First-principles data

With r2SCAN, we obtain for La2Pt8As (space group #38) a V/N of 19.0 Å^3/atom.
With r2SCAN, we obtain for Cs2CuCl2F4 (space group #139) an E_form of -1.97 eV/atom.